Q: What does DFT (r2SCAN) give for HfScZr in I4mm?
A: The formation energy is 0.09 eV per atom.

Task: estimate the DFT (r2SCAN) result for Al3ZnZr12 in P4/mmm.
Answer: electrons per atom (filled shells, Zr 4d) 3.2, band centre from the Fermi level (filled shells, Zr 4d) -1.47 eV, electrons per atom (filled shells, Zn 3d) 9.9, band centre from the Fermi level (filled shells, Zn 3d) -6.78 eV, electrons per atom (filled shells, Al 3p) 2.4 and band centre from the Fermi level (filled shells, Al 3p) -2.23 eV

Q: What does DFT (r2SCAN) give for As3UY2 in I4/mmm?
A: The mean Bader charge (Y) is 1.81 e, the mean Bader charge (U) is 1.66 e and the mean Bader charge (As) is -1.76 e.

Q: What does DFT (r2SCAN) give for Hf2SnZr in Cmcm?
A: The formation energy is -0.37 eV per atom.

Q: What does DFT (r2SCAN) give for CaPd8 in I4/mmm?
A: The states at the Fermi level is 1.25 per eV per atom.

Q: What does DFT (r2SCAN) give for CaRhZn11 in C2/m?
A: The width of hyperbolic range is 0.00 eV and the mean interband ε2 from 800 to 2500 nm is 60.

Q: What does DFT (r2SCAN) give for Ni4RuW in Cmmm?
A: The colour CIELAB (L*) is 84, the colour CIELAB (a*) is 1, the colour CIELAB (b*) is 0.00 and the colour CIELAB (C*) is 1.

Task: estimate the r2SCAN+U result for CaLa2CrO6 in P-1.
Answer: quadrupole coupling size (La) 67.5 MHz, highest NQR line (La) 13.5 MHz, field gradient Vzz (Cr) -8.85 ×10²¹ V/m², field gradient's asymmetry (Cr) 0.24, quadrupole coupling size (Cr) 32.1 MHz and highest NQR line (Cr) 16.2 MHz

Task: estimate the r2SCAN+rVV10 result for ClF4NO in I4cm.
Answer: electron mass (in the ab plane) 2.7 m_e and electron mass (along c) 5.5 m_e

Q: What does hybrid DFT (HSE06) give for GdPuSe2 in R-3m?
A: The calculated band gap is 0.00 eV.

Q: What does DFT (r2SCAN) give for FeNi in C2/m?
A: The field gradient Vzz (Fe) is 1.87 ×10²¹ V/m², the field gradient's asymmetry (Fe) is 0.39, the field gradient Vzz (Ni) is -1.08 ×10²¹ V/m², the field gradient's asymmetry (Ni) is 0.22, the quadrupole coupling size (Ni) is 4.21 MHz and the highest NQR line (Ni) is 2.12 MHz.

Task: estimate the DFT (r2SCAN) result for Ca2O6RuZr in P21/c.
Answer: mean Bader basin volume (Ca) 11.6 Å³, mean Bader basin volume (Zr) 9.9 Å³, mean Bader basin volume (Ru) 10.6 Å³ and mean Bader basin volume (O) 13.0 Å³

Task: estimate the r2SCAN+U result for Ra3Fe2CmO9 in P-3m1.
Answer: calculated band gap 0.46 eV

Q: What does DFT (r2SCAN) give for Ga2Ir7Y3 in R-3m?
A: The states at the Fermi level per eV per atom of its element (Y 4d) is 0.44, the states at the Fermi level per eV per atom of its element (Ir 5d) is 0.61, the states at the Fermi level per eV per atom of its element (Ga 4s) is 0.041 and the states at the Fermi level per eV per atom of its element (Ga 4p) is 0.24.

Task: estimate the DFT (r2SCAN) result for CO3Sr in P21/m.
Answer: nearest neighbours (C–O) 1.29 Å and nearest neighbours (Sr–O) 2.51 Å

Q: What does DFT (r2SCAN) give for DyRh2Ge2 in I4/mmm?
A: The bulk modulus is 148 GPa.

Q: What does DFT (r2SCAN) give for FeIrRu in Imm2?
A: The states at the Fermi level is 0.97 per eV per atom.

Task: estimate the r2SCAN+rVV10 result for IrTe4Y5 in I4/mmm.
Answer: unscreened plasma energy of free electrons 3.21 eV, least unscreened plasma energy over polarisations 0.94 eV, lowest plasmon 15.35 eV, sunlight absorbed by an opaque piece 61 %, daylight through a 10 nm film 55 % and width of hyperbolic range 0.27 eV

Q: What does DFT (r2SCAN) give for V2Rh6Ir in C2/m?
A: The colour CIELAB (L*) is 89, the colour CIELAB (a*) is 0.00, the colour CIELAB (b*) is 0.00 and the colour CIELAB (C*) is 0.00.

Task: estimate the r2SCAN+U result for Ag2AuCl8Np in P-1.
Answer: nearest neighbours (Au–Cl) 2.38 Å, nearest neighbours (Ag–Cl) 2.55 Å and nearest neighbours (Np–Cl) 2.59 Å

Task: estimate the DFT (r2SCAN) result for Ac3K3NpO8 in R-3m.
Answer: hole mass (in the ab plane) 28 m_e and hole mass (along c) 20 m_e

Q: What does r2SCAN+SOC give for Sr2ScAlSe5 in Cmc21?
A: The valence spin splitting is 0.00 meV, the valence spin splitting coefficient α is 0.06 eV Å and the conduction spin splitting is 0.00 meV.

Q: What does DFT (r2SCAN) give for CaIn2 in Imma?
A: The calculated band gap is 0.00 eV.

Task: estimate the DFT (r2SCAN) result for AlMg2Si2 in P4/mbm.
Answer: bulk modulus 75 GPa

Q: What does DFT (r2SCAN) give for NbW5Mo2 in I4/mmm?
A: The permittivity at 633 nm (ε1) is 0.44 and the permittivity at 633 nm (ε2) is 28.

Q: What does DFT (r2SCAN) give for CoRuZr2 in P4/mmm?
A: The volume is 17.0 Å³ per atom.

Task: estimate the DFT (r2SCAN) result for Au2BaCa4 in P21/m.
Answer: states at Fermi level with spin-orbit coupling 0.84 per eV per atom

Task: estimate the DFT (r2SCAN) result for brownmillerite-type Al2Ca2O5.
Answer: bulk over shear modulus 1.82, longitudinal sound speed 8.77 km/s, transverse sound speed 4.94 km/s, mean sound speed 5.50 km/s, Debye temperature 730 K and minimum lattice thermal conductivity 2.1 W/(m K)

Q: What does DFT (r2SCAN) give for CsIO4 in Pnma?
A: The r2SCAN gap without the coupling is 3.36 eV.

Task: estimate the r2SCAN+rVV10 shifted to the HSE06 gap result for Na4USe5 in I4/m.
Answer: refractive index at 589 nm (across c) 3.14 and refractive index at 589 nm (along c) 2.40

Q: What does hybrid DFT (HSE06) give for H2Na2S in I4/mmm?
A: The calculated least direct gap is 4.85 eV and the calculated band gap with spin-orbit coupling is 4.77 eV.

Q: What does r2SCAN+rVV10 give for Rb4GeBr6 in R-3c?
A: The field gradient Vzz (Ge) is -0.29 ×10²¹ V/m², the field gradient's asymmetry (Ge) is 0.00, the quadrupole coupling size (Ge) is 1.38 MHz, the highest NQR line (Ge) is 0.230 MHz, the field gradient Vzz (Br) is 14.2 ×10²¹ V/m² and the field gradient's asymmetry (Br) is 0.18.